First-principles data

Li4ZnWO6 (C2/m), (11-1) surface; r²SCAN; surface energy 0.80 J/m2
OsGa2 (Fddd), (001) surface; r2SCAN+rVV10; surface energy 2.27 J/m2
TiFeCo2 (P4/mmm), (100) surface; r²SCAN; surface energy 2.36 J/m2
SnWO4 (P213), (201) surface; r²SCAN; surface energy 0.26 J/m2
Ti3C (P-3m1), (0001) surface; PBEsol; surface energy 1.88 J/m2
Cr3Be3C (Fd-3m), (311) surface; r²SCAN; surface energy 2.83 J/m2
Sr2Ca3CdO6 (Fddd), (010) surface; r²SCAN; surface energy 0.69 J/m2
Cs2HfTe3 (Cmcm), (201) surface; r2SCAN+rVV10; surface energy 0.26 J/m2
SrCa2P2 (P-3m1), (01-11) surface; r²SCAN (remark: perhaps lowered by a distortion); surface energy 0.74 J/m2
Fe22GaB6 (F-43m), (100) surface; r²SCAN; surface energy 2.55 J/m2
Al3VN4 (P63/mmc), (10-11) surface; r²SCAN (remark: may be polar); surface energy 2.41 J/m2
BiCdSbO6 (P312), (0001) surface, another cut; r²SCAN (remark: may be polar); surface energy 1.27 J/m2
Mg6Rh (Cmcm), (221) surface; r²SCAN; surface energy 0.94 J/m2
Zr8ZnAl5 (Cmmm), (021) surface; r²SCAN; surface energy 1.96 J/m2
AcPbGe (Cmcm), (010) surface; r²SCAN; surface energy 0.65 J/m2
Sc2InN (P63/mmc), (10-11) surface; r²SCAN; surface energy 1.36 J/m2
ZrW2B3 (Cmcm), (041) surface; r²SCAN; surface energy 3.05 J/m2
HfTaTc2 (Fm-3m), (331) surface; r²SCAN; surface energy 3.05 J/m2
RbReO4 (Pbcn), (111) surface; r2SCAN+rVV10; surface energy 0.23 J/m2
Tl2ZnO4 (Fd-3m), (100) surface; r²SCAN; surface energy 0.77 J/m2
Ba4GeTe2 (I-42d), (213) surface; r2SCAN+rVV10 (remark: may be polar); surface energy 0.66 J/m2
ThGa4 (P6/mmm), (0001) surface; r²SCAN; surface energy 0.67 J/m2
Zr15WO9N16 (R3), (0001) surface; PBEsol; surface energy 1.25 J/m2
NaAgCl2 (R-3m), (10-11) surface; r²SCAN; surface energy 0.31 J/m2